Computed values

| formula | symmetry | experimental value | method | result |
|---|---|---|---|---|
| ilmenite (TiFeO₃) | - | ordered moment = 4 μB (ilmenite, for Fe) | GGA-PBEsol | density of states within about 0.2 eV of the Fermi level 0.385 states/eV per atom; spin polarisation near the Fermi level -100 %; largest spin moment on one atom 3.350 μB |
| Li₂PdIn | #216 | - | DFT-LDA | density of states within about 0.2 eV of the Fermi level 0.371 states/eV per atom; mean Fermi velocity 8.787 10⁵ m/s |